First-principles data

r2SCAN run on In-Zn-O in the amorphous phase (In:Zn at. ratio 1:3), O atom (bonded to 3 In and 1 Zn; 3.77 Å from the defect) at an O vacancy (charge +2; the missing O was bonded to 2 In and 2 Zn; nearest metals In at 2.4 Å, In at 2.5 Å, Zn at 2.5 Å, Zn at 2.9 Å and Zn at 2.9 Å) (remark: not checked against measurements; a learned potential made the glass; without the cell's charged background, about 0.2 eV higher per unit of positive charge; with the core hole its sign may differ) finished: ΔE_B(O 1s, initial state) with respect to the pristine-film O average = 0.01 eV, O 1s binding energy shift in the initial-state approximation, relative to the same atom without the defect = 0.08 eV
HSE06 run on α-Al2O3 in R-3c, Pd on Al's site, charge -1, spin 1, about C3 symmetry, nucleus: Al with 6 O at 1.84 to 2.01 Å, 2.8 Å from the atom with the most spin, mean of 3 alike (remark: the isotropic part lacks core polarization) finished: ²⁷Al isotropic hyperfine coupling constant = -2.81 MHz, b(²⁷Al) = (A_∥ − A_iso)/2 = 0.67 MHz
r2SCAN-D4//ωB97X-D3(BJ) run on intermediate of the gas-phase addition MoO2(acac)2 + BH3 → MoH(O)(BH2O)(acac)2, singlet, with both the old and the new bonds; acac: acetylacetonate (remark: not checked against measurements) finished: relative enthalpy at 298 K (vs. separated reactants) = -101.8 kJ/mol
HSE06 run on lanthanum on the silicon site near the Si4O5N2/silicon(001) interface, 1.5 Å into the amorphous Si4O5N2 from interface 2, at a site bonded to 1 N + 3 O (remark: one site in one model; this method missed its lab check) finished: vertical (Franck–Condon) transition level from charge state 0 to -1, above E_V of Si = 0.75 eV, structural relaxation energy after vertical charging, q = 0 to q = -1 = 0.27 eV, mass-weighted displacement ΔQ between charge states 0 and -1 = 2.6 amu^½ Å
LAK on r2SCAN geometries run on amorphous In-Ga oxide (In:Ga = 1:5), O atom (of a hydroxyl; neighbours Ga at 2.19 Å (which has 6 O), In at 2.25 Å (5 O), In at 2.31 Å (6 O); H at 0.971 Å; 0.97 Å from the defect) at interstitial H (charge +1; as a hydroxyl; nearest metals Ga at 2.5 Å, In at 2.6 Å, Ga at 2.6 Å, In at 2.6 Å and Ga at 2.7 Å) (remark: such values missed their lab check; a learned potential made the glass) finished: NQCC C_Q for ¹⁷O = -6.55 MHz, asymmetry parameter of the nuclear quadrupole interaction = 0.34
r2SCAN-D4/SMD//B3LYP-D4 with no outer waters run on the aqueous half-reaction [TiF3(OH)(H2O)2] + H⁺ + e⁻ ⇌ [TiF3(H2O)3] (remark: the same calculation in ωB97M-V/SMD missed its lab check; the method's mean absolute error on like measurements is 0.26 V) finished: E° vs SHE = -0.80 V
r2SCAN+rVV10 run on tetragonal (P42/nmc) HfO2 supercell with 12.5 La atoms per 100 cation sites and 3.12 compensating vacancies per 100 O sites, with the dopants filling consecutive cation planes stacked along [001] of the polar phase, stress-free, Hf28La4O62 cell (remark: this method missed its lab check; the polar phase is strongly distorted; the tetragonal cell is distorted, and is tetragonal only on average) finished: energy referenced to the polar Pca21 structure = -25.5 meV per formula unit
LDA on r2SCAN+rVV10 geometries run on shorted capacitor of polar (Pca21) Hf0.5Zr0.5O2 (001) on Ti-ended TiN(111) and under Ta(110), 8 cation planes thick, ordered alloy, rock-salt TiN and bcc Ta strained to fit the film, abrupt single-domain model, polarization counted from cubic fluorite, polarized toward the top interface (remark: not checked against measurements) finished: electric field across the film thickness (negative when opposing the polarisation) = 3.6 MV/cm
HSE06 run on 4H-silicon carbide in P63mc, hexagonal, aluminum substitutional on silicon next to an aluminum substitutional on silicon, in its lowest form at each charge (remark: the pair may not be bound; not checked against measurements) finished: trace of the relaxation volume tensor for q = -2, E_F at the VBM = 7.8 Å³, relaxation volume of the defect with charge -2, electron chemical potential at the CBM = 7.0 Å³, strain derivative of the defect formation energy, dE_f/dε, for biaxial tension in the (001) plane, q = -2, E_F at the VBM = -149 meV/%, strain derivative of the defect formation energy for uniaxial stress along [100] (tensile strain positive), charge state -2, E_F at the VBM, minimum over defect orientations = -60 meV/%, formation energy change per unit tensile strain under [100] uniaxial stress, highest value over orientations, q = -2, E_F at the valence band maximum = -57 meV/%
r2SCAN+rVV10 run on sphalerite-structure AlN:(Li,Ti) with 8.33 at.% Li and 16.7 at.% Ti relative to all cations, stress-free, one quasi-random Al36Ti8Li4N48 cell (remark: not checked against measurements) finished: ΔE relative to wurtzite = 103.6 meV per formula unit
PBEsol run on hydroxylated hexagonal La2O3(0001) surface with 10.0 OH/nm², band of the O-H stretch of weakly hydrogen-bonded OH bonded to three La (the higher in wavenumber of 2 such; one mode per cell) at the reacting site before the step O-HfCl3* + H2O → O-HfCl2(OH)* + HCl (earlier: HfCl4 binds at O-H and loses Cl as HCl), 1.2 nm² cell (remark: one of several forms of this termination) finished: avg. bond length (stretching bonds) = 0.978 Å
r2SCAN run on rhombohedral barium titanium oxide, bismuth substitutional on titanium finished: shortest Bi–O bond length, q = +1 = 2.06 Å, Bi off-site displacement, q = +1 = 0.12 Å, shortest Bi–O bond length, q = -1 = 2.23 Å, Bi off-site displacement, q = -1 = 0.11 Å
HSE06 run on low quartz (silicon dioxide), gallium substitutional on silicon next to a gallium substitutional on silicon, in its lowest form at each charge (remark: not checked against measurements) finished: (0/-) thermodynamic transition level above the valence band edge = 1.47 eV, shift per unit pressure of the (0/-1) defect level measured from the valence band edge, E_T − E_V = -46 meV/GPa, pressure derivative of the (0/-1) level depth below the conduction-band minimum = 151 meV/GPa
r2SCAN run on In-Ga-O in the amorphous phase (In:Ga at. ratio 3:1), O atom (bonded to 2 In and 1 Ga at 1.86 to 2.24 Å), defect-free, quenched sample 5 (remark: such values missed their lab check; a learned potential made the glass; the sign means little, as η is near 1) finished: NQCC C_Q for ¹⁷O = -4.30 MHz, asymmetry parameter of the nuclear quadrupole interaction = 0.99
RPBE ΔSCF on r2SCAN+rVV10 geometries run on bare Pt(111) surface, Si atom (in SiH3; bonded to 3 H, and to Pt of the surface) of the adsorbed product of the step SiH4 → SiH3* + H*, coverage 0.94 per nm² (remark: not checked against measurements; the program warned about the relaxation's electronic state; the product may have lower forms) finished: work-function-corrected Si 2p3/2 binding energy shift vs. Si with 4 bonded H neighbours in SiH4 vapour (Φ of the adsorbate-free surface added) = -2.49 eV
LAK on r2SCAN geometries run on amorphous In-Ga-Zn oxide (In:Ga:Zn = 4:1:1), O atom (bonded to 2 In, 1 Ga and 1 Zn; 2.96 Å from the defect) at an O vacancy with one H 2.9 Å away (charge -1; as H on metal; the missing O was bonded to 3 In and 1 Zn; the metals nearest to the vacant site are In at 1.9 Å, In at 2.1 Å, Zn at 2.2 Å, In at 2.2 Å and In at 3.6 Å) (remark: such values missed their lab check; a learned potential made the glass; it may ionize in a larger cell; metals trap two of the electrons, and in HSE06 such forms are almost never as stable as charge +1) finished: NQCC C_Q for ¹⁷O = -2.28 MHz